DFT results

Calculations on AcB₁₂H₁₂ (space group P31c, No. 159) with DFT (r2SCAN) yield a volume per atom of 10 Å³/atom.

Calculations on AlBS₄Zn (space group I4̄, No. 82) with DFT (r2SCAN) yield a volume per atom of 19 Å³/atom.

With DFT (r2SCAN), we obtain for BaMg₉Pd₃ (space group C2/m, No. 12) a volume per atom of 21 Å³/atom.

Calculations on As₃Cu₄KO₁₂ (space group C2/c, No. 15) with DFT (r2SCAN) yield a volume per atom of 12 Å³/atom.